Calculated properties

Zr₃GeN (Cmcm), Sc_Zr defect (14-fold site), 1/18 substitution by DFT-HSE06 → electronic density of states near the Fermi level (within about 0.4 eV) 0.373 states/eV per atom
Hf₆Zr₂C₃N₅ (Cm), Zr_Hf× defect (site 1 of 6), 48-atom simulation cell by DFT-PBEsol → electronic density of states near the Fermi level (within about 0.4 eV) 0.251 states/eV per atom
YScSb₂ (P3̄m1), Sbᵢ× defect, 36-atom simulation cell by DFT-HSE06 → electronic density of states near the Fermi level (within about 0.4 eV) 0.192 states/eV per atom
Hf₃ZrS₇Te (P3m1) by HISS (remark: doubtful) → electronic density of states near the Fermi level (within about 0.4 eV) 0.112 states/eV per atom
Co₃Ge₄ (C2/m) by DFT-HSE06 → electronic density of states near the Fermi level (within about 0.4 eV) 0.470 states/eV per atom
Hf₂NiAl₃ (R3̄m), Nb_Hf defect, 1/8 substitution by SG4 → electronic density of states near the Fermi level (within about 0.4 eV) 0.787 states/eV per atom
SrFe2P4 (I4/mmm), Zn substituting for Fe, 1 in 8 by r²SCAN+rVV10 → electronic density of states near the Fermi level (within about 0.4 eV) 0.424 states/eV per atom, spin polarization ratio near the Fermi energy -15.88 %, total magnetic moment per cell 7.529 Bohr magnetons, largest atomic spin magnetic moment 1.460 Bohr magnetons
La₂Cu₂O₅ (Cm) by DFT-HSE06 → electronic density of states near the Fermi level (within about 0.4 eV) 0.040 states/eV per atom, spin polarization ratio near the Fermi energy -27.03 %, largest atomic spin magnetic moment 0.753 Bohr magnetons
Ge₂SbTe₄ (P1̄), Cl_Te defect (5-fold site), 1/20 substitution by DFT-r2SCAN → electronic density of states near the Fermi level (within about 0.4 eV) 0.315 states/eV per atom
HfZr₃Bi₄ (Pmmn), Na_Hf defect, 1/4 substitution by BEEF-vdW → electronic density of states near the Fermi level (within about 0.4 eV) 0.591 states/eV per atom
Zr4SnS8 (R-3m), Bi substituting for Zr (site 1 of 2), 1 in 8 by r²SCAN+SOC → electronic density of states near the Fermi level (within about 0.4 eV) 0.405 states/eV per atom
Hf5Co2Au (I4/mcm), neutral Hf-on-Co antisite, 32-atom cell by HSEsol → electronic density of states near the Fermi level (within about 0.4 eV) 0.643 states/eV per atom
Ti₆Ir₇Al₁₆ (Fm3̄m), vanadium atom occupying a titanium lattice site, 1/6 substitution by r²SCAN+SOC → electronic density of states near the Fermi level (within about 0.4 eV) 0.411 states/eV per atom
Ti₄CoNi₃Si₄ (Pm) by OFR2 → electronic density of states near the Fermi level (within about 0.4 eV) 0.646 states/eV per atom
Ti₂CrCo (Fm3̄m) by OFR2 → electronic density of states near the Fermi level (within about 0.4 eV) 0.989 states/eV per atom, spin polarization ratio near the Fermi energy -55.38 %, largest atomic spin magnetic moment 1.028 Bohr magnetons
NbCo₆Al₅ (Cmmm) by DFT-r2SCAN → electronic density of states near the Fermi level (within about 0.4 eV) 0.395 states/eV per atom, spin polarization ratio near the Fermi energy 47.84 %, largest atomic spin magnetic moment 0.630 Bohr magnetons